Simulation summary

According to DFT-PBEsol, Co3Fe (Pm-3m) has a mean Fermi speed of 2.920 10⁵ m/s, a Hill shear modulus of 97.59 GPa, an E_Hill of 255.3 GPa, an elastic modulus C44 of 148.2 GPa, a maximum local spin moment of 2.486 μ_B and a transverse wave speed c_T in a polycrystalline solid of 3.269 km s⁻¹.
At the PBE+D2 level, L12 Ni3Ge (Pm-3m) shows a mean Fermi speed of 1.634 10⁵ m/s.
According to DFT-r2SCAN, NbTiN2 (P4/mmm) (remark: doubtful) has a mean Fermi speed of 7.648 10⁵ m/s.
According to DFT-r2SCAN, GaLaGe (P-6m2) has a mean Fermi speed of 4.378 10⁵ m/s.
According to DFT-PBE, Zr2Zn (I4/mmm) (remark: doubtful) has a mean Fermi speed of 3.185 10⁵ m/s.
According to PW91, B2 AlIr (Pm-3m) (remark: doubtful) has a mean Fermi speed of 3.589 10⁵ m/s.
At the PBE+D4 level, In2CO (P4/mmm) (-2% biaxial strain in the (001) plane) shows a mean Fermi speed of 8.339 10⁵ m/s.
According to DFT-PBE, ordered TiSe0.5S0.5 (Imm2) (biaxially strained by +1.5% in the (100) plane) has a mean Fermi speed of 2.201 10⁵ m/s, an E(ε) − E(0) of 5.691 meV per atom and a direction-averaged in-plane stress σ_ip (positive for tension) of 3.868 GPa.